DFT results

- B20 PtAl: PW91 density of states within about 0.2 eV of the Fermi level 0.167 states/eV per atom
- α-molybdenum disilicide (I4/mmm): DFT-LDA density of states within about 0.2 eV of the Fermi level 0.085 states/eV per atom
- orthorhombic VWSi$_{4}$(010) (Cmmm), 3.9 Å thick layer: GGA-PBEsol density of states within about 0.2 eV of the Fermi level 1.162 states/eV per atom
- trigonal PtZnSn$_{2}$(10$\bar{1}$0) (P$\bar{3}$m1), 3.8 Å thick layer: GGA-PBE density of states within about 0.2 eV of the Fermi level 0.654 states/eV per atom
- tetragonal MgIn(110) (P4/mmm), 11.6 Å thick layer: DFT-LDA density of states within about 0.2 eV of the Fermi level 0.457 states/eV per atom
- B2 cobalt aluminide(110) (Pm$\bar{3}$m), 6.0 Å thick layer: DFT-LDA density of states within about 0.2 eV of the Fermi level 0.828 states/eV per atom
- tetragonal KNi$_{2}$Se$_{2}$(100) (I4/mmm), 5.8 Å thick layer: WC density of states within about 0.2 eV of the Fermi level 1.268 states/eV per atom
- simple cubic germanium(111), 6.2 Å thick layer: GGA-PBE density of states within about 0.2 eV of the Fermi level 0.760 states/eV per atom
- boron nitride, film with its surfaces parallel to the (10$\bar{1}$0) planes, ~9 Å thick, outermost B replaced by Al: GGA-PBEsol density of states within about 0.2 eV of the Fermi level 0.134 states/eV per atom
- tetragonal zinc tin antimonide(001) (P$\bar{4}$m2), 18.8 Å thick layer: GGA-PBEsol density of states within about 0.2 eV of the Fermi level 0.288 states/eV per atom
- costibite cobalt antimony sulfide: GGA-PBE density of states within about 0.2 eV of the Fermi level 0.164 states/eV per atom
- RuCuAl2 (Cmme), (110) surface, 6.4 Å film: GGA-PBEsol density of states within about 0.2 eV of the Fermi level 0.509 states/eV per atom
- hexagonal close-packed strontium(10$\bar{1}$0), 3.6 Å thick layer: optB86b-vdW density of states within about 0.2 eV of the Fermi level 1.562 states/eV per atom
- B2 ScAl(110) (Pm$\bar{3}$m), 16.6 Å thick layer: GGA-PBEsol density of states within about 0.2 eV of the Fermi level 0.559 states/eV per atom
- W3Mo2 (Fmmm), (010) surface, 6.7 Å film: r²SCAN density of states within about 0.2 eV of the Fermi level 0.830 states/eV per atom
- tetragonal Nb$_{2}$Mo$_{3}$(110) (I4/mmm), 6.7 Å thick layer: GGA-PBEsol density of states within about 0.2 eV of the Fermi level 1.089 states/eV per atom